DFT results

We ran r²SCAN+rVV10 on Hg₂As₃Cl (C2/c) and found that its main component Vzz of the EFG tensor at Cl is -2.28 ×10²¹ V/m², its electric field gradient asymmetry η at the chlorine nucleus is 0.24, its magnitude of e²qQ/h at the Cl site is 4.51 MHz and its highest NQR transition frequency for Cl is 2.27 MHz.

We ran DFT-r2SCAN on K₃Tl₂PtO₆ (C2/m) and found that its E_f is -1.1 eV per atom.